Relaxed structures from a DFT study of Sn on In's site next to Zn on Ga's site in InGaAs2 (P-4m2)

They can include metastable forms and reference structures, such as a clean host or a free molecule. Learned potentials proposed many of the starting structures, and made any amorphous part.

A periodic cell (As128Ga63In63SnZn), relaxed in HSE06:
256
Lattice="-16.6389 0 11.8529 16.6389 0 11.8529 0 16.6389 -11.8529" pbc="T T T"
As 0.005 14.562 -10.264
Ga -2.106 14.583 -8.884
Ga 2.114 14.578 -8.848
As 2.081 16.635 -7.525
In 0 8.322 -5.927
In -4.156 12.486 -5.932
In 0.002 12.485 -5.921
In 4.155 12.485 -5.927
In 0.029 16.624 -5.932
In 4.141 16.625 -5.936
As 0.001 6.244 -4.329
As -4.158 10.404 -4.336
As -0.001 10.4 -4.332
As 4.157 10.401 -4.334
As -8.321 14.557 -4.332
As -4.16 14.56 -4.331
As -0.006 14.557 -4.322
As 4.165 14.557 -4.325
As 8.321 14.561 -4.331
Ga 2.081 6.244 -2.957
Ga -6.239 10.403 -2.966
Ga -2.081 10.402 -2.963
Ga 2.079 10.399 -2.962
Ga 6.237 10.399 -2.963
Ga -10.397 14.557 -2.96
Ga -6.24 14.56 -2.963
Ga -2.081 14.557 -2.958
Ga 2.081 14.556 -2.963
Ga 6.241 14.555 -2.96
Ga 10.396 14.555 -2.962
As -2.08 8.324 -1.593
As 2.08 8.322 -1.591
As -6.239 12.48 -1.595
As -2.083 12.478 -1.591
As 2.079 12.478 -1.593
As 6.24 12.477 -1.592
As -10.405 16.635 -1.601
Sn -0.017 0.024 0.012
In -0.014 4.154 -0.011
In -8.319 8.322 0.002
In -4.161 8.321 0
In 0 8.307 0.006
In 4.161 8.314 0.007
In 8.318 8.316 0.001
In -12.469 12.48 0.009
In -8.316 12.482 0.003
In -4.161 12.479 0.003
In -0.001 12.474 0.001
In 4.158 12.478 0.001
In 8.315 12.476 0.004
In 12.468 12.472 0.001
As -4.192 2.09 1.595
As -0.006 2.081 1.597
As 4.181 2.093 1.61
As -8.324 6.239 1.596
As -4.162 6.243 1.596
As 0.007 6.226 1.6
As 4.155 6.239 1.6
As 8.319 6.238 1.597
As -12.477 10.396 1.596
As -8.318 10.401 1.598
As -4.16 10.4 1.597
As 0 10.395 1.595
As 4.158 10.401 1.596
As 8.315 10.398 1.598
As 12.475 10.397 1.598
As -12.471 14.557 1.6
As -8.316 14.562 1.596
As -4.158 14.561 1.595
As 0 14.56 1.592
As 4.157 14.562 1.594
As 8.312 14.56 1.595
As 12.465 14.552 1.596
Ga -2.108 2.065 2.936
Zn 2.114 2.066 2.971
Ga -10.404 6.238 2.966
Ga -6.243 6.239 2.962
Ga -2.076 6.229 2.959
Ga 2.084 6.234 2.995
Ga 6.235 6.234 2.964
Ga 10.399 6.236 2.964
Ga -14.555 10.392 2.963
Ga -10.398 10.401 2.967
Ga -6.238 10.401 2.966
Ga -2.078 10.394 2.964
Ga 2.08 10.405 2.965
Ga 6.233 10.399 2.969
Ga 10.393 10.398 2.965
Ga 14.557 10.404 2.962
Ga -10.392 14.567 2.973
Ga -6.237 14.562 2.964
Ga -2.078 14.558 2.96
Ga 2.078 14.563 2.961
Ga 6.232 14.56 2.967
Ga 10.384 14.56 2.97
As -2.076 0.008 4.337
As -2.066 4.145 4.318
As -6.242 4.161 4.333
As 2.072 4.16 4.309
As 6.235 4.156 4.33
As -10.4 8.319 4.332
As -6.239 8.32 4.33
As -2.078 8.313 4.329
As 2.079 8.334 4.331
As 6.237 8.318 4.332
As 10.396 8.319 4.33
As -14.567 12.469 4.323
As -10.4 12.48 4.333
As -6.239 12.483 4.335
As -2.08 12.478 4.331
As 2.08 12.487 4.332
As 6.234 12.483 4.337
As 10.397 12.478 4.332
As 14.568 12.49 4.321
In -8.324 0.001 5.93
In -4.161 0.001 5.926
In 8.313 0.001 5.922
In -12.485 4.157 5.937
In -8.321 4.161 5.929
In -4.148 4.154 5.913
In 0.029 4.171 5.912
In 4.129 4.17 5.904
In 8.311 4.161 5.921
In 12.481 4.16 5.93
In -12.48 8.319 5.927
In -8.318 8.321 5.924
In -4.157 8.315 5.922
In 0.002 8.314 5.926
In 4.157 8.317 5.927
In 8.315 8.319 5.926
In 12.476 8.324 5.922
In -8.321 12.48 5.929
In -4.157 12.479 5.929
In 0 12.472 5.922
In 4.153 12.484 5.935
In 8.317 12.478 5.928
As -12.489 2.074 7.539
As -8.321 2.081 7.522
As -4.157 2.081 7.519
As 0.002 2.08 7.505
As 4.157 2.082 7.503
As 8.318 2.081 7.519
As 12.483 2.074 7.53
As -12.479 6.241 7.525
As -8.316 6.243 7.518
As -4.156 6.234 7.514
As -0.006 6.24 7.525
As 4.161 6.238 7.521
As 8.316 6.24 7.52
As 12.474 6.245 7.517
As -8.321 10.399 7.521
As -4.162 10.396 7.519
As -0.001 10.397 7.522
As 4.161 10.4 7.522
As 8.319 10.399 7.522
As -4.156 14.564 7.528
As 0 14.559 7.518
As 4.15 14.568 7.537
Ga -14.574 2.114 8.902
Ga -10.397 2.085 8.897
Ga -6.237 2.081 8.888
Ga -2.07 2.079 8.879
Ga 2.081 2.079 8.874
Ga 6.229 2.081 8.878
Ga 10.393 2.085 8.889
Ga 14.568 2.114 8.886
Ga -10.394 6.244 8.887
Ga -6.235 6.237 8.884
Ga -2.08 6.239 8.889
Ga 2.08 6.239 8.885
Ga 6.236 6.242 8.888
Ga 10.393 6.245 8.886
Ga 14.553 6.255 8.88
Ga -6.242 10.395 8.889
Ga -2.083 10.387 8.884
Ga 2.081 10.39 8.886
Ga 6.24 10.399 8.892
Ga -2.071 14.528 8.882
Ga 2.064 14.54 8.898
As -6.241 0 10.256
As -2.08 0.002 10.255
As 2.081 0.002 10.253
As 6.24 0.002 10.253
As 10.402 0 10.255
As -14.549 4.173 10.279
As -10.392 4.169 10.252
As -6.236 4.16 10.255
As -2.078 4.158 10.254
As 2.079 4.158 10.251
As 6.236 4.159 10.253
As 10.391 4.164 10.255
As 14.547 4.18 10.253
As -10.401 8.321 10.259
As -6.241 8.316 10.257
As -2.084 8.317 10.261
As 2.08 8.317 10.26
As 6.241 8.32 10.26
As 10.399 8.323 10.257
As -6.245 12.476 10.258
As -2.089 12.466 10.259
As 2.089 12.469 10.262
As 6.242 12.478 10.26
As -2.09 16.634 10.261
In 0.002 0 11.847
In 4.159 0.001 11.848
In -4.156 4.159 11.85
In 0.002 4.163 11.847
In 4.156 4.159 11.847
In -0.001 12.469 11.832
In -12.441 0.03 11.902
In -8.322 0.004 11.853
In -4.159 0.001 11.85
In 8.316 0.001 11.852
In 12.455 0.003 11.879
In -12.452 4.143 11.871
In -8.315 4.159 11.852
In 8.31 4.162 11.851
In 12.467 4.169 11.85
In -4.164 8.317 11.854
In -0.001 8.324 11.851
In 4.161 8.318 11.852
As -8.296 2.081 13.448
As -4.15 2.08 13.447
As 0.002 2.082 13.444
As 4.155 2.08 13.445
As 8.305 2.081 13.447
As -4.16 6.238 13.448
As 0 6.242 13.446
As 4.158 6.237 13.447
As 0 10.408 13.449
Ga -10.388 2.084 14.791
Ga -6.226 2.081 14.815
Ga -2.073 2.083 14.812
Ga 2.078 2.082 14.813
Ga 6.228 2.081 14.819
Ga 10.375 2.082 14.821
Ga -2.08 6.243 14.814
Ga 2.08 6.238 14.815
As -10.402 0.008 16.183
As -6.238 0.001 16.187
As -2.079 0.001 16.182
As 2.079 0.003 16.184
As 6.234 0.001 16.189
As 10.394 0.001 16.187
As -6.238 4.157 16.189
As -2.08 4.161 16.184
As 2.08 4.159 16.186
As 6.234 4.157 16.191
As -2.08 8.324 16.183
As 2.079 8.315 16.184
In -4.158 0 17.777
In -0.001 0.003 17.775
In 4.154 0.003 17.784
In -0.001 4.17 17.777
As 0 2.083 19.373
As 2.084 0.004 22.141

A periodic cell (As128Ga63In63SnZn), relaxed in DD-r2SCAN (8% exact exchange):
256
Lattice="-16.578 0 11.8196 16.578 0 11.8196 0 16.578 -11.8196" pbc="T T T"
As 0.005 14.506 -10.23
Ga -2.098 14.528 -8.858
Ga 2.107 14.526 -8.823
In 0 8.291 -5.91
In -4.141 12.44 -5.915
In 0.003 12.439 -5.904
In 4.14 12.439 -5.911
In 0.03 16.564 -5.917
In 4.125 16.565 -5.921
As 0.001 6.22 -4.312
As -4.142 10.365 -4.32
As -0.001 10.362 -4.316
As 4.142 10.363 -4.318
As -8.29 14.504 -4.315
As -4.144 14.507 -4.315
As -0.005 14.504 -4.306
As 4.15 14.504 -4.31
As 8.29 14.508 -4.315
Ga -2.078 6.231 -2.963
Ga -6.216 10.364 -2.957
Ga -2.072 10.364 -2.955
Ga 2.072 10.361 -2.953
Ga 6.215 10.361 -2.955
Ga -10.359 14.503 -2.951
Ga -6.217 14.506 -2.955
Ga -2.073 14.503 -2.95
Ga 2.074 14.503 -2.955
Ga 6.218 14.502 -2.952
Ga 10.358 14.501 -2.953
Ga 2.074 6.221 -2.948
As -2.071 8.293 -1.592
As 2.073 8.291 -1.59
As -6.216 12.434 -1.594
As -2.075 12.432 -1.591
As 2.072 12.432 -1.592
As 6.217 12.431 -1.592
As -10.367 16.574 -1.599
Sn -0.016 0.024 0.014
In -0.012 4.139 -0.009
In -8.288 8.291 0.003
In -4.145 8.29 0
In 0.001 8.276 0.006
In 4.146 8.283 0.007
In 8.288 8.285 0.002
In -12.423 12.434 0.009
In -8.286 12.436 0.004
In -4.145 12.433 0.003
In -0.001 12.429 0.001
In 4.143 12.432 0.001
In 8.284 12.43 0.004
In 12.422 12.425 0.002
As -4.175 2.082 1.595
As -0.001 2.075 1.6
As 4.162 2.085 1.613
As -8.293 6.216 1.595
As -4.146 6.219 1.596
As 0.007 6.204 1.6
As 4.141 6.216 1.599
As 8.289 6.214 1.596
As -12.431 10.357 1.596
As -8.287 10.363 1.598
As -4.144 10.361 1.597
As 0.001 10.357 1.595
As 4.143 10.362 1.595
As 8.285 10.359 1.598
As 12.43 10.358 1.597
As -12.425 14.503 1.599
As -8.286 14.508 1.596
As -4.143 14.507 1.594
As 0 14.506 1.592
As 4.142 14.508 1.593
As 8.281 14.506 1.595
As 12.419 14.498 1.596
Ga -2.098 2.058 2.929
Zn 2.106 2.06 2.963
Ga -10.365 6.214 2.958
Ga -6.22 6.216 2.954
Ga -2.068 6.206 2.951
Ga 2.077 6.21 2.986
Ga 6.213 6.21 2.956
Ga 10.361 6.213 2.956
Ga -14.502 10.354 2.956
Ga -10.359 10.362 2.959
Ga -6.214 10.363 2.958
Ga -2.07 10.356 2.956
Ga 2.073 10.367 2.958
Ga 6.211 10.361 2.961
Ga 10.356 10.359 2.957
Ga 14.504 10.365 2.954
Ga -10.354 14.513 2.964
Ga -6.214 14.509 2.956
Ga -2.07 14.505 2.952
Ga 2.07 14.509 2.953
Ga 6.209 14.507 2.959
Ga 10.346 14.506 2.962
As -2.068 0.007 4.321
As 2.073 0 4.309
As -6.219 4.146 4.318
As -2.058 4.129 4.302
As 2.065 4.141 4.29
As 6.213 4.14 4.315
As -10.362 8.288 4.317
As -6.216 8.289 4.314
As -2.07 8.282 4.313
As 2.072 8.303 4.315
As 6.215 8.287 4.316
As 10.358 8.288 4.315
As -14.513 12.424 4.307
As -10.362 12.434 4.318
As -6.215 12.437 4.319
As -2.072 12.432 4.315
As 2.073 12.441 4.316
As 6.211 12.437 4.322
As 10.36 12.432 4.317
As 14.515 12.444 4.306
In -8.293 0 5.914
In -4.145 0.001 5.91
In 8.282 0.001 5.906
In -12.439 4.142 5.921
In -8.29 4.146 5.912
In -4.132 4.138 5.897
In 8.281 4.145 5.905
In 12.436 4.144 5.914
In 0.03 4.155 5.895
In 4.113 4.153 5.886
In -12.434 8.289 5.911
In -8.287 8.29 5.908
In -4.142 8.284 5.906
In 0.003 8.283 5.909
In 4.142 8.285 5.911
In 8.285 8.288 5.909
In 12.431 8.293 5.905
In -8.29 12.434 5.912
In -4.142 12.433 5.912
In 0 12.426 5.906
In 4.138 12.438 5.919
In 8.287 12.432 5.911
As -12.443 2.066 7.522
As -8.29 2.073 7.505
As -4.142 2.073 7.502
As 0.003 2.072 7.487
As 4.142 2.074 7.486
As 8.288 2.073 7.502
As 12.438 2.066 7.513
As -12.433 6.218 7.508
As -8.285 6.22 7.501
As -4.14 6.211 7.497
As -0.005 6.216 7.507
As 4.146 6.214 7.503
As 8.286 6.216 7.503
As 12.429 6.222 7.5
As -8.29 10.361 7.504
As -4.147 10.358 7.502
As -0.001 10.358 7.504
As 4.146 10.361 7.505
As 8.289 10.36 7.505
As -4.141 14.51 7.511
As 0.001 14.505 7.501
As 4.135 14.515 7.52
Ga 2.074 2.071 8.849
Ga -14.52 2.106 8.877
Ga -10.358 2.077 8.872
Ga -6.214 2.073 8.863
Ga -2.062 2.071 8.854
Ga 6.207 2.073 8.853
Ga 10.356 2.077 8.865
Ga 14.515 2.105 8.862
Ga -10.355 6.221 8.863
Ga -6.211 6.214 8.859
Ga -2.071 6.215 8.864
Ga 2.073 6.215 8.859
Ga 6.213 6.218 8.863
Ga 10.356 6.222 8.862
Ga -2.075 10.348 8.859
Ga -6.219 10.356 8.864
Ga 2.074 10.351 8.861
Ga 6.218 10.36 8.867
Ga -2.063 14.474 8.857
Ga 2.058 14.486 8.873
As -6.218 0 10.224
As -2.072 0.001 10.223
As 2.073 0.002 10.22
As 6.218 0.002 10.221
As 10.364 0 10.222
As -6.213 4.145 10.223
As -2.07 4.142 10.221
As 2.072 4.142 10.219
As 6.213 4.143 10.22
As 10.354 4.149 10.223
As -14.495 4.157 10.246
As -10.354 4.154 10.221
As 14.495 4.164 10.222
As -10.363 8.29 10.226
As -6.218 8.285 10.224
As -2.076 8.286 10.228
As 2.073 8.286 10.227
As 6.219 8.289 10.227
As 10.361 8.292 10.225
As -6.222 12.43 10.225
As -2.081 12.42 10.227
As 2.081 12.423 10.23
As 6.22 12.432 10.227
As -2.083 16.572 10.228
In -8.291 0.004 11.82
In -4.143 0.001 11.817
In 0.002 0 11.814
In 4.144 0 11.815
In 8.285 0.001 11.819
In 12.408 0.003 11.846
In -12.406 4.127 11.839
In -8.284 4.143 11.819
In -4.14 4.143 11.816
In 0.002 4.147 11.814
In 4.141 4.144 11.814
In 8.28 4.146 11.818
In 12.422 4.153 11.817
In -4.148 8.286 11.821
In -0.001 8.293 11.818
In 4.146 8.287 11.819
In 0 12.422 11.8
In -12.395 0.03 11.87
As -8.266 2.073 13.414
As -4.134 2.072 13.413
As 0.003 2.074 13.41
As 4.14 2.072 13.412
As 8.275 2.073 13.414
As -4.144 6.214 13.414
As 0 6.219 13.413
As 4.143 6.214 13.413
As 0 10.368 13.416
Ga -10.352 2.076 14.75
Ga -6.203 2.073 14.774
Ga -2.065 2.074 14.771
Ga 2.071 2.075 14.772
Ga 6.206 2.073 14.777
Ga 10.338 2.074 14.78
Ga -2.072 6.219 14.773
Ga 2.072 6.215 14.774
As -10.363 0.008 16.134
As -6.215 0.001 16.138
As -2.071 0.001 16.134
As 2.072 0.003 16.135
As 6.212 0.001 16.14
As 10.356 0.001 16.138
As -6.214 4.141 16.14
As -2.072 4.146 16.136
As 2.073 4.143 16.137
As 6.211 4.142 16.142
As -2.071 8.293 16.134
As 2.072 8.284 16.135
In -4.142 0 17.727
In 0 0.002 17.725
In 4.139 0.003 17.734
In 0 4.154 17.728
As 0.001 2.075 19.323
As 2.079 0.004 22.075

A periodic cell (As128Ga63In63SnZn), relaxed in r2SCAN:
256
Lattice="-16.6121 0 11.8449 16.6121 0 11.8449 0 16.6121 -11.8449" pbc="T T T"
As 0.006 14.536 -10.25
Ga -2.102 14.559 -8.877
Ga 2.111 14.557 -8.841
In 0.001 8.308 -5.923
In -4.149 12.466 -5.928
In 0.003 12.465 -5.917
In 4.149 12.465 -5.923
In 0.031 16.598 -5.929
In 4.133 16.6 -5.933
As 0.001 6.233 -4.321
As -4.151 10.387 -4.329
As -0.001 10.383 -4.324
As 4.151 10.384 -4.326
As -8.307 14.534 -4.324
As -4.153 14.537 -4.323
As -0.005 14.535 -4.314
As 4.159 14.535 -4.318
As 8.308 14.538 -4.323
Ga 2.078 6.233 -2.955
Ga -6.228 10.386 -2.964
Ga -2.077 10.385 -2.962
Ga 2.076 10.382 -2.96
Ga 6.227 10.381 -2.961
Ga -10.38 14.533 -2.958
Ga -6.229 14.536 -2.961
Ga -2.077 14.533 -2.956
Ga 2.079 14.533 -2.96
Ga 6.231 14.531 -2.958
Ga 10.38 14.532 -2.96
As -2.076 8.31 -1.597
As 2.077 8.308 -1.594
As -6.229 12.46 -1.598
As -2.079 12.457 -1.595
As 2.076 12.457 -1.597
As 6.23 12.456 -1.596
As -10.389 16.608 -1.603
Sn -0.015 0.025 0.014
In -0.013 4.146 -0.009
In -8.305 8.308 0.002
In -4.154 8.308 0
In 0 8.292 0.005
In 4.154 8.299 0.007
In 8.304 8.302 0.002
In -12.448 12.46 0.009
In -8.303 12.461 0.004
In -4.154 12.458 0.003
In -0.001 12.453 0.001
In 4.152 12.457 0.001
In 8.302 12.455 0.004
In 12.449 12.452 0.002
As -4.183 2.088 1.599
As 0.002 2.08 1.608
As 4.167 2.089 1.62
As -8.31 6.229 1.6
As -4.155 6.232 1.6
As 0.007 6.216 1.604
As 4.148 6.227 1.603
As 8.305 6.227 1.601
As -12.456 10.379 1.6
As -8.304 10.384 1.602
As -4.152 10.382 1.601
As 0 10.377 1.599
As 4.152 10.383 1.6
As 8.302 10.38 1.602
As 12.456 10.38 1.602
As -12.45 14.533 1.604
As -8.303 14.538 1.6
As -4.151 14.537 1.599
As 0 14.535 1.596
As 4.151 14.537 1.597
As 8.299 14.536 1.599
As 12.446 14.529 1.6
Ga -2.101 2.063 2.935
Zn 2.11 2.064 2.97
Ga -10.386 6.227 2.964
Ga -6.233 6.229 2.96
Ga -2.073 6.219 2.958
Ga 2.08 6.221 2.992
Ga 6.225 6.223 2.963
Ga 10.382 6.226 2.962
Ga -14.531 10.376 2.962
Ga -10.38 10.383 2.965
Ga -6.227 10.384 2.965
Ga -2.074 10.376 2.962
Ga 2.077 10.387 2.964
Ga 6.223 10.382 2.967
Ga 10.377 10.381 2.963
Ga 14.534 10.387 2.96
Ga -10.375 14.542 2.971
Ga -6.226 14.538 2.963
Ga -2.074 14.534 2.959
Ga 2.075 14.539 2.959
Ga 6.223 14.537 2.964
Ga 10.368 14.537 2.968
As -2.072 0.008 4.33
As 2.078 0.003 4.316
As -2.062 4.138 4.311
As 2.068 4.146 4.297
As 6.224 4.148 4.323
As -6.231 4.155 4.326
As -10.383 8.305 4.325
As -6.229 8.306 4.323
As -2.074 8.299 4.322
As 2.076 8.318 4.323
As 6.227 8.304 4.324
As 10.379 8.305 4.322
As -14.542 12.451 4.316
As -10.383 12.46 4.327
As -6.228 12.462 4.328
As -2.076 12.458 4.323
As 2.077 12.466 4.324
As 6.224 12.462 4.33
As 10.381 12.459 4.325
As 14.545 12.471 4.314
In -8.309 0 5.926
In -4.153 0.002 5.923
In 8.299 0.001 5.919
In -4.14 4.147 5.91
In -12.464 4.15 5.933
In -8.307 4.154 5.925
In 0.03 4.163 5.908
In 4.121 4.16 5.898
In 8.297 4.154 5.917
In 12.461 4.153 5.925
In -12.459 8.305 5.924
In -8.304 8.307 5.921
In -4.15 8.301 5.919
In 0.003 8.3 5.922
In 4.15 8.302 5.923
In 8.302 8.305 5.921
In 12.456 8.311 5.917
In -8.307 12.46 5.925
In -4.15 12.458 5.925
In 0.001 12.451 5.919
In 4.147 12.463 5.931
In 8.304 12.458 5.924
As -12.468 2.07 7.538
As -8.307 2.077 7.523
As -4.151 2.078 7.519
As 0.003 2.077 7.505
As 4.151 2.078 7.503
As 8.305 2.077 7.519
As 12.463 2.071 7.529
As -12.459 6.23 7.525
As -8.302 6.233 7.519
As -4.149 6.224 7.515
As -0.005 6.228 7.524
As 4.154 6.226 7.52
As 8.303 6.229 7.519
As 12.454 6.235 7.517
As -8.307 10.382 7.522
As -4.155 10.379 7.52
As 0 10.38 7.522
As 4.155 10.382 7.522
As 8.306 10.382 7.521
As -4.149 14.54 7.528
As 0.001 14.535 7.517
As 4.144 14.544 7.536
Ga -14.55 2.11 8.896
Ga -10.38 2.081 8.891
Ga -6.227 2.077 8.883
Ga -2.066 2.075 8.874
Ga 2.078 2.075 8.869
Ga 6.22 2.077 8.872
Ga 10.377 2.082 8.883
Ga 14.545 2.11 8.879
Ga -10.377 6.233 8.882
Ga -6.224 6.226 8.879
Ga -2.076 6.228 8.883
Ga 2.077 6.228 8.879
Ga 6.225 6.231 8.882
Ga 10.377 6.235 8.88
Ga 14.53 6.245 8.874
Ga -6.232 10.377 8.884
Ga -2.079 10.37 8.879
Ga 2.079 10.373 8.88
Ga 6.231 10.381 8.886
Ga -2.067 14.504 8.876
Ga 2.062 14.516 8.892
As -6.231 0 10.245
As -2.077 0.001 10.244
As 2.078 0.001 10.241
As 6.231 0.002 10.241
As 10.386 0 10.243
As -10.377 4.161 10.242
As -6.226 4.153 10.245
As -2.075 4.15 10.242
As 2.076 4.15 10.24
As 6.226 4.152 10.241
As 10.375 4.158 10.243
As 14.525 4.173 10.242
As -10.385 8.307 10.247
As -6.231 8.303 10.246
As -2.08 8.303 10.25
As 2.077 8.303 10.248
As 6.232 8.306 10.248
As 10.382 8.31 10.245
As -2.085 12.446 10.248
As -6.234 12.456 10.247
As 6.233 12.458 10.248
As -2.088 16.608 10.248
As -14.525 4.165 10.267
As 2.087 12.448 10.251
In -8.308 0.004 11.845
In -4.152 0.001 11.843
In 0.002 0 11.84
In 4.153 0 11.84
In 8.303 0.001 11.844
In -8.302 4.152 11.844
In -4.149 4.152 11.842
In 0.002 4.156 11.839
In 4.15 4.152 11.84
In 8.297 4.155 11.843
In 12.448 4.162 11.842
In -4.157 8.304 11.847
In 0 8.31 11.844
In 4.155 8.304 11.845
In 0 12.448 11.825
In -12.421 0.031 11.896
In 12.434 0.004 11.871
In -12.433 4.134 11.865
As -8.285 2.077 13.444
As -4.144 2.076 13.443
As 0.003 2.078 13.439
As 4.149 2.076 13.441
As 8.292 2.078 13.443
As -4.153 6.227 13.444
As 0 6.232 13.442
As 4.153 6.227 13.443
As 0.001 10.39 13.445
Ga -10.374 2.08 14.782
Ga -6.217 2.077 14.805
Ga -2.07 2.079 14.803
Ga 2.075 2.078 14.803
Ga 6.219 2.077 14.809
Ga 10.359 2.079 14.811
Ga -2.076 6.232 14.804
Ga 2.077 6.228 14.805
As -10.385 0.008 16.168
As -6.228 0.001 16.172
As -2.075 0 16.167
As 2.077 0.003 16.168
As 6.225 0.001 16.173
As 10.378 0.001 16.171
As -6.228 4.15 16.173
As -2.076 4.154 16.168
As 2.078 4.152 16.17
As 6.225 4.15 16.176
As -2.076 8.31 16.167
As 2.077 8.302 16.168
In -4.151 0 17.764
In 0 0.002 17.763
In 4.148 0.002 17.771
In 0 4.163 17.765
As 0.001 2.079 19.364
As 2.085 0.004 22.12
